Calculated properties

According to r2SCAN+rVV10, C$_{15}$H$_{11}$NO$_{2}$ (space group P2$_{1}$) has an average atomic basin volume of carbon from Bader analysis of 10.0 Å³, an average atomic basin volume of hydrogen from Bader analysis of 6.6 Å³, an average atomic basin volume of oxygen from Bader analysis of 18.9 Å³ and an average atomic basin volume of nitrogen from Bader analysis of 10.9 Å³.

According to r2SCAN meta-GGA, ScZrFeCo (space group F$\bar{4}$3m) has an average atomic basin volume of scandium from Bader analysis of 10.5 Å³, an average atomic basin volume of zirconium from Bader analysis of 14.8 Å³, an average atomic basin volume of iron from Bader analysis of 19.0 Å³ and an average atomic basin volume of cobalt from Bader analysis of 18.9 Å³.

At the r2SCAN meta-GGA level, Sc2Pt3Ge2 (space group Pbam) shows an average atomic basin volume of scandium from Bader analysis of 10.8 Å³, an average atomic basin volume of platinum from Bader analysis of 22.1 Å³ and an average atomic basin volume of germanium from Bader analysis of 14.9 Å³.

According to r2SCAN meta-GGA, Sc$_{2}$PdAg (space group P4/mmm) has an average atomic basin volume of scandium from Bader analysis of 11.5 Å³, an average atomic basin volume of palladium from Bader analysis of 26.1 Å³ and an average atomic basin volume of silver from Bader analysis of 26.5 Å³.

According to r2SCAN meta-GGA, Ti3W (space group P21/m) has an average atomic basin volume of titanium from Bader analysis of 14.5 Å³ and an average atomic basin volume of tungsten from Bader analysis of 23.8 Å³.

According to r2SCAN meta-GGA, NaBN$_{2}$H$_{6}$ (space group P2$_{1}$/c) has an average atomic basin volume of sodium from Bader analysis of 9.7 Å³, an average atomic basin volume of boron from Bader analysis of 2.9 Å³, an average atomic basin volume of nitrogen from Bader analysis of 14.4 Å³ and an average atomic basin volume of hydrogen from Bader analysis of 8.0 Å³.

At the r2SCAN meta-GGA level, ZrNb(PO$_{4}$)$_{3}$ (space group R3c) shows an average atomic basin volume of zirconium from Bader analysis of 9.9 Å³, an average atomic basin volume of niobium from Bader analysis of 8.9 Å³, an average atomic basin volume of phosphorus from Bader analysis of 2.8 Å³ and an average atomic basin volume of oxygen from Bader analysis of 16.8 Å³.

According to r2SCAN meta-GGA, Y$_{3}$ScRh$_{8}$ (space group R3m) has an average atomic basin volume of yttrium from Bader analysis of 14.5 Å³, an average atomic basin volume of scandium from Bader analysis of 11.4 Å³ and an average atomic basin volume of rhodium from Bader analysis of 19.0 Å³.

According to r2SCAN meta-GGA, TiTaMnFe (space group F$\bar{4}$3m) has an average atomic basin volume of titanium from Bader analysis of 9.3 Å³, an average atomic basin volume of tantalum from Bader analysis of 14.9 Å³, an average atomic basin volume of manganese from Bader analysis of 14.4 Å³ and an average atomic basin volume of iron from Bader analysis of 15.2 Å³.

At the r2SCAN meta-GGA level, Bi$_{3}$RhO$_{7}$ (space group C222$_{1}$) shows an average atomic basin volume of bismuth from Bader analysis of 16.6 Å³, an average atomic basin volume of rhodium from Bader analysis of 11.4 Å³ and an average atomic basin volume of oxygen from Bader analysis of 12.9 Å³.

At the r2SCAN meta-GGA level, Ba$_{5}$Ga$_{5}$Bi (space group P$\bar{6}$m2) shows an average atomic basin volume of barium from Bader analysis of 30.5 Å³, an average atomic basin volume of gallium from Bader analysis of 26.5 Å³ and an average atomic basin volume of bismuth from Bader analysis of 60.8 Å³.

According to r2SCAN meta-GGA, Y$_{2}$Ni$_{7}$Al$_{12}$ (space group P$\bar{6}$) has an average atomic basin volume of yttrium from Bader analysis of 15.6 Å³, an average atomic basin volume of nickel from Bader analysis of 24.6 Å³ and an average atomic basin volume of aluminum from Bader analysis of 8.8 Å³.